scalar-relativistic CCSD(T) run on neutral P atom interacting with a neutral As atom in vacuum, lowest state found, E(AB) − E(A) − E(B) (remark: not checked against measurements) finished: interaction energy ΔE_int at 0.5 Å = 994.7 eV, interaction energy ΔE_int at 0.6 Å = 558.4 eV, interaction energy ΔE_int at 0.7 Å = 318.9 eV, interaction energy ΔE_int at 0.8 Å = 193.4 eV, interaction energy ΔE_int at 0.9 Å = 123.5 eV, interaction energy ΔE_int at 1 Å = 81.02 eV
scalar-relativistic r2SCAN run on neutral Ga atom interacting with a neutral Pt atom in vacuum, lowest state found, E(AB) − E(A) − E(B) (remark: not checked against measurements) finished: interaction energy ΔE_int at 0.35 Å = 8368.6 eV, interaction energy ΔE_int at 0.4 Å = 5708.5 eV, interaction energy ΔE_int at 0.45 Å = 4025.1 eV, interaction energy ΔE_int at 0.5 Å = 2890.1 eV, interaction energy ΔE_int at 0.6 Å = 1512.7 eV, interaction energy ΔE_int at 0.7 Å = 833.0 eV
scalar-relativistic CCSD(T) run on an isolated pair of neutral Mo and Lu atoms, lowest electronic state found, relative to the separate atoms (remark: not checked against measurements; less sure, as one determinant describes the pair poorly) finished: interaction energy ΔE_int at 1.8 Å = 2.446 eV, interaction energy ΔE_int at 2 Å = -0.291 eV
scalar-relativistic LDA run on neutral F atom interacting with a neutral Ge atom in vacuum, lowest state found, E(AB) − E(A) − E(B) (remark: not checked against measurements) finished: interaction energy ΔE_int at 0.45 Å = 778.6 eV, interaction energy ΔE_int at 0.5 Å = 567.9 eV, interaction energy ΔE_int at 0.6 Å = 321.1 eV, interaction energy ΔE_int at 0.7 Å = 192.1 eV, interaction energy ΔE_int at 0.8 Å = 114.4 eV, interaction energy ΔE_int at 0.9 Å = 64.57 eV
scalar-relativistic MP2 run on an isolated pair of neutral Li atoms, lowest electronic state found, relative to the separate atoms (remark: not checked against measurements) finished: interaction energy ΔE_int at 0.6 Å = 29.26 eV, interaction energy ΔE_int at 1.4 Å = 2.510 eV, interaction energy ΔE_int at 1.5 Å = 1.894 eV, interaction energy ΔE_int at 1.6 Å = 1.357 eV, interaction energy ΔE_int at 1.8 Å = 0.502 eV, interaction energy ΔE_int at 2 Å = -0.085 eV
scalar-relativistic LDA run on neutral Al atom interacting with a neutral Y atom in vacuum, lowest state found, E(AB) − E(A) − E(B) (remark: not checked against measurements) finished: interaction energy ΔE_int at 1.8 Å = 3.627 eV, interaction energy ΔE_int at 2 Å = 0.995 eV, interaction energy ΔE_int at 2.2 Å = -0.539 eV, interaction energy ΔE_int at 2.4 Å = -1.487 eV
scalar-relativistic CCSD(T) run on neutral Fe atom interacting with a neutral La atom in vacuum, lowest state found, E(AB) − E(A) − E(B) (remark: not checked against measurements) finished: interaction energy ΔE_int at 0.45 Å = 2979.9 eV, interaction energy ΔE_int at 0.5 Å = 2120.5 eV, interaction energy ΔE_int at 0.6 Å = 1146.6 eV, interaction energy ΔE_int at 0.7 Å = 667.8 eV, interaction energy ΔE_int at 0.8 Å = 395.2 eV, interaction energy ΔE_int at 0.9 Å = 232.0 eV
scalar-relativistic LDA run on neutral H atom interacting with a neutral Mo atom in vacuum, lowest state found, E(AB) − E(A) − E(B) (remark: not checked against measurements) finished: interaction energy ΔE_int at 0.25 Å = 556.6 eV, interaction energy ΔE_int at 0.3 Å = 385.6 eV, interaction energy ΔE_int at 0.35 Å = 277.2 eV, interaction energy ΔE_int at 0.4 Å = 202.7 eV, interaction energy ΔE_int at 0.45 Å = 149.6 eV, interaction energy ΔE_int at 0.5 Å = 111.2 eV
scalar-relativistic Hartree-Fock run on neutral He atom interacting with a neutral W atom in vacuum, lowest state found, E(AB) − E(A) − E(B) (remark: not checked against measurements; lacks spin-orbit coupling, which matters here) finished: interaction energy ΔE_int at 1.2 Å = 9.883 eV, interaction energy ΔE_int at 1.3 Å = 6.643 eV, interaction energy ΔE_int at 1.4 Å = 4.456 eV, interaction energy ΔE_int at 1.5 Å = 3.058 eV, interaction energy ΔE_int at 1.6 Å = 2.164 eV, interaction energy ΔE_int at 1.8 Å = 1.201 eV
scalar-relativistic ωB97M-V run on homonuclear pair of neutral calcium atoms in isolation, lowest state found, E(AB) − E(A) − E(B) (remark: not checked against measurements) finished: interaction energy ΔE_int at 1.8 Å = 7.592 eV, interaction energy ΔE_int at 2 Å = 4.794 eV, interaction energy ΔE_int at 2.2 Å = 3.442 eV, interaction energy ΔE_int at 2.4 Å = 2.730 eV, interaction energy ΔE_int at 2.6 Å = 2.120 eV, interaction energy ΔE_int at 2.8 Å = 1.606 eV
scalar-relativistic CCSD(T) run on neutral C atom interacting with a neutral Pd atom in vacuum, lowest state found, E(AB) − E(A) − E(B) (remark: not checked against measurements) finished: interaction energy ΔE_int at 0.15 Å = 9087.7 eV, interaction energy ΔE_int at 0.2 Å = 5363.1 eV, interaction energy ΔE_int at 0.25 Å = 3379.5 eV, interaction energy ΔE_int at 0.3 Å = 2210.7 eV, interaction energy ΔE_int at 0.35 Å = 1501.3 eV, interaction energy ΔE_int at 0.4 Å = 1057.9 eV
scalar-relativistic ωB97M-V run on an isolated pair of neutral B and Zn atoms, lowest electronic state found, relative to the separate atoms (remark: not checked against measurements) finished: interaction energy ΔE_int at 0.1 Å = 10547.6 eV, interaction energy ΔE_int at 0.125 Å = 7329.9 eV, interaction energy ΔE_int at 0.15 Å = 5314.9 eV, interaction energy ΔE_int at 0.2 Å = 3019.4 eV, interaction energy ΔE_int at 0.25 Å = 1857.7 eV, interaction energy ΔE_int at 0.3 Å = 1223.9 eV
scalar-relativistic r2SCAN run on an isolated pair of neutral F and Te atoms, lowest electronic state found, relative to the separate atoms (remark: not checked against measurements) finished: interaction energy ΔE_int at 0.5 Å = 924.1 eV, interaction energy ΔE_int at 0.6 Å = 521.7 eV, interaction energy ΔE_int at 0.7 Å = 314.1 eV, interaction energy ΔE_int at 0.8 Å = 197.7 eV, interaction energy ΔE_int at 0.9 Å = 124.5 eV, interaction energy ΔE_int at 1 Å = 74.83 eV
scalar-relativistic Hartree-Fock run on an isolated pair of neutral Na and Co atoms, lowest electronic state found, relative to the separate atoms (remark: not checked against measurements) finished: interaction energy ΔE_int at 1 Å = 54.21 eV, interaction energy ΔE_int at 1.1 Å = 35.24 eV, interaction energy ΔE_int at 1.2 Å = 23.08 eV, interaction energy ΔE_int at 1.3 Å = 15.59 eV, interaction energy ΔE_int at 1.4 Å = 10.99 eV, interaction energy ΔE_int at 1.5 Å = 8.105 eV
scalar-relativistic Hartree-Fock run on neutral Mn atom interacting with a neutral I atom in vacuum, lowest state found, E(AB) − E(A) − E(B) (remark: not checked against measurements) finished: interaction energy ΔE_int at 1.3 Å = 54.18 eV, interaction energy ΔE_int at 1.4 Å = 36.64 eV, interaction energy ΔE_int at 1.5 Å = 24.96 eV, interaction energy ΔE_int at 1.6 Å = 17.06 eV, interaction energy ΔE_int at 1.8 Å = 7.158 eV, interaction energy ΔE_int at 2 Å = 1.835 eV
scalar-relativistic CCSD(T) run on neutral Li atom interacting with a neutral O atom in vacuum, lowest state found, E(AB) − E(A) − E(B) (remark: not checked against measurements) finished: interaction energy ΔE_int at 1.2 Å = -1.152 eV, interaction energy ΔE_int at 1.3 Å = -2.305 eV